Q: What does HISS give for a Si vacancy near the interface of HfO2/SiO2 on Si(001) (4.4 Å into the Si from interface 1, the upper (001) face of Si against SiO2, at a site bonded to 4 Si) (remark: one site in one model; a nearby site is lower; a lower state of another sort isn't counted; a broken-symmetry spin state; the same calculation in HSE06 missed its lab check)?
A: The transition level above valence band of Si (0/-1) is 0.95 eV.

Task: estimate the hybrid DFT (HSE06) result for interstitial H near the interface of nitrided SiO2 on Si(110) (9.4 Å into Si, measured from interface 1, 2 Si bonds (q = +1), 1 Si bonds (q = -1)) (remark: one site in one model; a metastable level; its depth differs with its charge; this method missed its lab check).
Answer: transition level above valence band of Si (0/-1) 0.69 eV, transition level below conduction band of Si (0/-1) 0.44 eV, transition level above valence band of amorphous SiO2 (0/-1) 4.16 eV and transition level below conduction band of amorphous SiO2 (0/-1) 3.31 eV

Q: What does HISS give for Sb substituting for Si near the interface between Si4O5N2 and Si(001) (distance to interface 2 = 1.2 Å, in a-Si4O5N2, nearest neighbors 1 × N, 3 × O) (remark: one site in one model; one charge is only metastable; not converged with the cell's size; the same calculation in HSE06 missed its lab check)?
A: The transition level above valence band of Si (0/-1) is 1.51 eV.

Task: estimate the hybrid DFT (HSE06) result for interstitial hydrogen near the Si3N4/Si(111) heterointerface (2.4 Å into Si, measured from interface 2, 1 Si bonds (q = +1), 1 Si bonds (q = -1)) (remark: one site in one model; one charge is only metastable; this method missed its lab check).
Answer: transition level above valence band of Si (+1/0) 1.74 eV, transition level below conduction band of Si (+1/0) -0.62 eV, transition level above valence band of amorphous Si3N4 (+1/0) 3.07 eV, transition level below conduction band of amorphous Si3N4 (+1/0) 1.37 eV, transition level above valence band of Si (+1/-1) 1.38 eV and transition level below conduction band of Si (+1/-1) -0.25 eV